Computed values

rev-vdW-DF2 gives MoF4 adsorbed on Mo/Si-terminated tetragonal MoSi2(110) (remark: this method missed its lab check) an adsorption energy (negative values indicate binding) of -4.05 eV and a ΔE_f (vs. Mo(s), HF(g), H2(g)) of -3.68 eV.
LAK on r2SCAN geometries gives a Zn atom (bonded to 4 O; 1.82 Å from the defect) at an O vacancy (charge 0; the missing O was bonded to 1 In and 3 Zn; nearest metals Zn at 1.6 Å, In at 1.7 Å, Zn at 1.8 Å, Zn at 2.8 Å and Zn at 3.3 Å) in InGaZnO4 (amorphous) (remark: such values missed their lab check; a learned potential made the glass; includes a lasting rearrangement of the glass) a ⁶⁷Zn quadrupole coupling constant (C_Q) of -18.7 MHz.
transition-state theory on ωB97M-V//r2SCAN+rVV10 predicts that the reaction O-[C5H13O2Si]* + Hf(OtBu)4 → O-Hf(OtBu)3* + [C5H13O2Si]OtBu* (Hf(OtBu)4 = tetrakis(tert-butoxo)hafnium) at a full inhibitor layer of trimethoxy(propyl)silane (bound by Si(nPr)(OMe)3 + H* → SiC5H13O2* + CH4O; 2.5 per nm²) on amorphous HfO2 with 6.7 OH per nm² (1.19 nm² cell, gas at 10 Pa) (remark: not checked against measurements; a higher saddle may lie on the way; an unconfirmed saddle; crowded by its periodic images; one patch of a glass that a learned potential made; other bonds change too; the product can fall back, so it assumes a further step that takes 1 s; with estimated vibrations) has a common logarithm of the net per-site reaction rate in s⁻¹ at 150 °C, competition from other reactions ignored of -29.2, a common logarithm of the net per-site reaction rate in s⁻¹ at 250 °C, competition from other reactions ignored of -26.4 and a common logarithm of the net per-site reaction rate in s⁻¹ at 350 °C, competition from other reactions ignored of -25.6.
RPBE on rescaled r2SCAN geometries gives a freestanding nanowire (growth direction [111], diameter 0.75 nm) of tantalum metal (Ta) [Im-3m, no. 229] (7 atoms per repeat) (remark: functionals differ widely on its moments) a g(E_F), electronic density of states per atom at the Fermi level of 1.69 states/(eV atom).
r2SCAN ΔSCF on r2SCAN+rVV10 geometries predicts that a C atom (in C3H7Cl2Si; bonded to 2 H, C and Si) of reacted Si(nPr)Cl3 (split into C3H7Cl2Si (on O) and Cl (on Si)) on dehydrated a-SiO2 (strained, exposed Si sites, 1.4 free OH nm⁻²) (coverage 0.69 per nm²) (remark: not checked against measurements; one small patch, and a learned potential made the glass; the surface is metastable, as it has a lower form; other products may be lower) has a core-level C 1s binding-energy shift (relative to C bonded to 2 H, C and Si in gaseous Si(nPr)Cl3) of -0.50 eV, an initial-state part of the C 1s shift (relative to C bonded to 2 H, C and Si in gaseous Si(nPr)Cl3) of 0.12 eV and a final-state (screening) part of the C 1s shift (relative to C bonded to 2 H, C and Si in gaseous Si(nPr)Cl3) of -0.62 eV.
rev-vdW-DF2 predicts that adsorbed CH3C(CH2)NC(CH2)N on Ni/Si-terminated NiSi(111) has a d_min(C–Si), adsorbate C to surface Si of 1.93 Å, a d_min(N–Si), adsorbate N to surface Si of 1.76 Å, a d_min(N–Ni), adsorbate N to surface Ni of 1.94 Å, a r_max(C–C), adsorbate-internal bonds of 1.54 Å and a longest C-N bond length in the adsorbate of 1.50 Å.
rev-vdW-DF2 gives CCHCHCC* dissociation into CHCHCC* and C* on Mo(111) (remark: a much lower path may exist) a breaking C–C bond length in the transition state of 1.80 Å, a TS imaginary mode frequency with a frozen slab (absolute value) of 230 1/cm, a net atomic Bader charges summed over the adsorbate in the transition state of -2.89 e and a zero-point vibrational energy correction to the forward reaction barrier of -0.08 eV.
r2SCAN on r2SCAN+rVV10 geometries predicts that a surface O atom (bonded to 4 La; 1.0 Å below the adsorbate-free surface's top heavy atom) beside the adsorbed product of the step SiMe3(NMe2) → SiMe3* + NMe2* on clean (0001) surface of hexagonal La2O3 (coverage 0.83 per nm²) (remark: the product may have lower forms; a little less sure, as it converged slowly) has a Bader charge on O in the core-hole state, including the charge of the hole of -0.84 e.
DD-PBE0 on HSE06 geometries gives interstitial Hf in diamond cubic Si [Fd-3m] (charge 0, spin 1, about C3v symmetry, nucleus: Si with 4 Si at 2.33 to 2.35 Å, 4.54 Å from the atom with the most spin, mean of 6 alike) (remark: the ground state is unsure; sensitive to the k-mesh; the isotropic part lacks core polarization) a ²⁹Si Fermi contact term of -11.2 MHz and an anisotropic part b of the silicon-29 hyperfine interaction (where A∥ = a + 2b) of -0.12 MHz.
r2SCAN+rVV10 predicts that Mo(C6H6)2 adsorbate on the clean (0001) surface of ruthenium (coverage 0.99 per nm², intact) (remark: partly dissociated, with a bond stretched by over 18%; at best metastable, as a reacted form is lower in r2SCAN+rVV10) has a d_min(Mo_ads-Ru_surf) of 2.42 Å, a d_min(C_ads-Ru_surf) of 2.14 Å, a d_min(H_ads-Ru_surf) of 1.95 Å, a largest change in Mo-C bond length on adsorption of 1.295 Å, a largest change in C-H bond length on adsorption of 0.059 Å and a largest Δr(C–C) upon adsorption of 0.042 Å.
optB88-vdW//rev-vdW-DF2 predicts that the reaction Ir(acac)2* + O* → Ir(CH3C(O)CC(CH3)O)(acac)* + OH* on Ir(111) (acac: acetylacetonate) (remark: this method puts whole depositions too far uphill) has a reaction energy with each species adsorbed separately of -0.29 eV.
r2SCAN+rVV10 predicts that the band of the rock of SiH3 bonded to Si (mixed with the motion of the slab's own bonds; 4 modes per cell) at the reacting site after the step Si2H6(g) → SiH3* + SiH3* (at the two atoms of one dimer (bare Si and bare Si)) on Si0.25Ge0.75(001)-2×1:H (termination intact outside the reaction site) (2.5 nm² cell) (remark: the product may have lower forms) has a share of the assigned vibration in the band of 77 %.
optB88-vdW//rev-vdW-DF2 predicts that the reaction Ta(NH2)F* → Ta(NH2)* + F* on N-terminated ε-TaN(10-11) (remark: the same calculation in rev-vdW-DF2 missed its lab check) has a barrier height from the adsorbed reactant to the transition state of 0.96 eV.
ωB97X-D3(BJ) gives gaseous In(OiPr)2⁻ (singlet, anion of: diisopropoxoindium) an E_ZPE of 5.275 eV.
r2SCAN ΔSCF on HSE06 geometries predicts that an O atom (bonded to 2 Si at 1.65 Å with an angle of 150°; 3.8 Å from the defect's centre; 0.2 Å into the Si0.75Ge0.25 from the interface) at interstitial H (charge +1; 3.8 Å into the Si0.75Ge0.25 from the interface) in a stack of SiO2 on Si0.75Ge0.25(001) biaxially strained to the Si lattice constant (remark: atoms' shifts narrowly missed their lab check; one small model of the interface; the alloy is an ordered stand-in) has a defect-induced shift in the O 1s binding energy of the same atom of 0.40 eV.
scalar-relativistic r2SCAN predicts that a neutral Kr atom interacting with a neutral Sr atom in vacuum (lowest electronic state found, spin-unrestricted) has a number of unpaired electrons (n_α − n_β) at r = 0.7 Å of 0.00, a number of unpaired electrons (n_α − n_β) at r = 0.8 Å of 0.00, a number of unpaired electrons (n_α − n_β) at r = 0.9 Å of 0.00, a number of unpaired electrons (n_α − n_β) at r = 1 Å of 2, a number of unpaired electrons (n_α − n_β) at r = 1.1 Å of 2 and a number of unpaired electrons (n_α − n_β) at r = 1.2 Å of 4.
r2SCAN on rescaled PBEsol geometries gives a freestanding nanowire (growth direction [10-10], diameter 0.93 nm) of cobalt metal (Co) [P63/mmc, no. 194] (28 atoms per repeat) a g(E_F), electronic density of states per atom at the Fermi level of 0.924 states/(eV atom).
DFT-r2SCAN gives P substituting for O in hafnium zirconate (HfZrO4) [Cmmm, no. 65] (on the 4g site with 1 Hf + 2 Zr neighbours at a mean 2.10 Å) a d_min(P–O), q = +5 of 1.58 Å, a P off-site displacement, q = +5 of 1.74 Å, a d_min(P–O), q = +3 of 1.66 Å, a P off-site displacement, q = +3 of 1.66 Å, a d_min(P–Hf), q = -1 of 2.42 Å and a P off-site displacement, q = -1 of 0.76 Å.
transition-state theory on r2SCAN+rVV10 gives bis(cyclopentadienyl)ruthenium adsorbed on native cobalt oxide, modelled as wurtzite CoO(0001) with 5.7 bridging OH/nm² (1.40 nm² cell) (remark: not checked against measurements) an Arrhenius E_des for intact molecular desorption at 250 °C of 0.66 eV, a base-10 logarithm of the Arrhenius A factor for non-dissociative desorption in s⁻¹ at 250 °C of 16.3, a decadic logarithm of the molecular desorption rate constant in s⁻¹ at 150 °C of 8.4, a decadic logarithm of the molecular desorption rate constant in s⁻¹ at 250 °C of 9.9, a decadic logarithm of the molecular desorption rate constant in s⁻¹ at 350 °C of 10.9 and a decadic logarithm of the molecular desorption rate constant in s⁻¹ at 450 °C of 11.6.
LC-ωPBE-D3(BJ)/SMD//B3LYP-D4 with no outer waters predicts that the aqueous equilibrium [In(H2O)6]³⁺ + C6H4O2²⁻ ⇌ [In(C6H4O2)(H2O)4]⁺ + 2 H2O (ligand, in any protonation state: catecholate) (remark: the same calculation in ωB97M-V/SMD missed its lab check; the method's mean absolute error on like measurements is 8.8 log units) has a decadic logarithm of the complexation constant at 25 °C of 39.2.
PBE0-D3(BJ)/SMD//B3LYP-D4 predicts that the aqueous cleavage of the Si-C bond of Si(OH)3-CH2NH2 (a cluster model of a low-k film, as made or after a plasma) by acid hydrolysis with H3O⁺ (3 further explicit waters, etchant at 1 mol/L, associative path) (remark: this method missed its lab check) has an activation free energy at 25 °C (largest rise from the reactants or any earlier minimum) of 160.3 kJ/mol and a log10(k_Eyring/s⁻¹) per bond at 25 °C with 1 mol/L etchant of -15.3.
transition-state theory on r2SCAN+rVV10 gives the reaction MoO2Cl2 → MoO2Cl* + Cl* at a full inhibitor layer of ethanol (bound by EtOH → C2H5O* + ½ H2; 4.2 per nm²), less one molecule per cell, on clean Pt(111) (1.67 nm² cell, gas at 10 Pa) (remark: not checked against measurements; a lower path may exist; from a constrained structure, not a true saddle; the top may be a constrained point on the way into the layer; with estimated vibrations) an Arrhenius parameter E_a for the rate constant from the adsorbed state at 400 °C of 0.74 eV, a log₁₀ of the Arrhenius prefactor for the surface reaction starting from the adsorbed state, in s⁻¹, at 400 °C of 13.6, a log10 of the forward rate constant from the adsorbed state (s⁻¹) at 400 °C of 8.0, a log10 of the rate constant of the reverse reaction in s⁻¹ at 400 °C of 6.3 and a log10 of the forward turnover frequency in s⁻¹ at 400 °C, neglecting the reverse reaction of 2.6.